DFT results

Li1 Pt1 (P-6m2) / DFT (PBE) / rigidity modulus 51 GPa / Young's modulus (Y) 134 GPa
Au3 Bi2 Cs2 K1 (R3m) / r²SCAN+rVV10 / rigidity modulus 8.4 GPa / Young's modulus (Y) 21.9 GPa
U2O3Cl4 (C2/m) / r²SCAN+rVV10 / rigidity modulus 24 GPa / Young's modulus (Y) 62 GPa
fresnoite-type Ba2VSi2O8 / r²SCAN+U / rigidity modulus 44 GPa / Young's modulus (Y) 114 GPa
Pd4 Se1 (P-42_1c) / DFT (r2SCAN) / rigidity modulus 39 GPa / Young's modulus (Y) 107 GPa
Al1 La2 O6 Sc1 (P2_1/c) / DFT (r2SCAN) / rigidity modulus 97 GPa / Young's modulus (Y) 246 GPa
Pb1 Yb2 (P6_3/mmc) / DFT (r2SCAN) / rigidity modulus 25.9 GPa / Young's modulus (Y) 64 GPa
B4 Cr1 Mo1 (R-3m) / DFT (r2SCAN) / rigidity modulus 237 GPa / Young's modulus (Y) 553 GPa
Bi2 Te1 Zr3 (P6_3/mmc), nonmagnetic calculation / DFT (r2SCAN) / rigidity modulus 37 GPa / Young's modulus (Y) 97 GPa
L10 NiCu / DFT (r2SCAN) / rigidity modulus 70 GPa / Young's modulus (Y) 188 GPa; vs experimental value: Cu0.5Ni0.5 (alloy, Fm-3m): Young's modulus 200 GPa (film, homogeneous annealed foil, (111) texture, in-plane, microtensile test)
LiSrN (P42/mmc) / DFT (r2SCAN) / rigidity modulus 29 GPa / Young's modulus (Y) 76 GPa
Cs2KCoF6 (Fm-3m) / DFT (r2SCAN) / rigidity modulus 21 GPa / Young's modulus (Y) 55 GPa
Al1 Ni4 Zr5 (P4/m) / DFT (r2SCAN) / rigidity modulus 45 GPa / Young's modulus (Y) 121 GPa
Cu1 Pd2 Te2 (Cmcm), nonmagnetic calculation / DFT (r2SCAN) / rigidity modulus 19 GPa / Young's modulus (Y) 55 GPa
B4 Ce1 (P4/mbm) / DFT (r2SCAN) / rigidity modulus 176 GPa / Young's modulus (Y) 398 GPa
Rb1 S4 Tl3 (P4/mcc) / r²SCAN+rVV10 / rigidity modulus 16 GPa / Young's modulus (Y) 40 GPa
F6 In2 Na1 Sc1 (Fm-3m) / DFT (PBE) / rigidity modulus 8.7 GPa / Young's modulus (Y) 24 GPa
D019 Fe3Ga / DFT (PBE) / rigidity modulus 68 GPa / Young's modulus (Y) 179 GPa
Ga1 Nb2 Ti1 (P4_2/mmc) / DFT (PBE) / rigidity modulus 50 GPa / Young's modulus (Y) 134 GPa
Cl7 Gd2 Rb1 (Cmmm) / DFT (r2SCAN) / rigidity modulus 12 GPa / Young's modulus (Y) 31 GPa
Cs1 I3 Li1 Rb1 (Cmcm) / DFT (r2SCAN) / rigidity modulus 6 GPa / Young's modulus (Y) 16 GPa
B2 Ir1 Os1 (Pmm2) / DFT (r2SCAN) / rigidity modulus 151.8 GPa / Young's modulus (Y) 398 GPa
ScIn3 (I4/mmm) / DFT (r2SCAN) / rigidity modulus 36 GPa / Young's modulus (Y) 91 GPa
Cl3 Cs1 Sc1 (P6_3/mmc) / DFT (r2SCAN) / rigidity modulus 10 GPa / Young's modulus (Y) 25 GPa